Computed values

Within rev-vdW-DF2//r²SCAN+rVV10, the reaction Si3H8(g) → Si2H5* + SiH3* (dissociative adsorption) at the two atoms of one dimer (bare Si and bare Si) on 2×1-reconstructed Si(001) with all other surface sites terminated by Cl (slab area 2.36 nm² per cell) (remark: r2SCAN+rVV10 missed its lab check on barriers) is found to have a reaction barrier with respect to the adsorbed initial state of 0.34 eV, a transition-state energy relative to the separated reactants of -0.45 eV, an activation barrier for the reverse reaction of 2.15 eV and an overall ΔE‡ (greatest rise from any state to any that follows it) of 0.34 eV.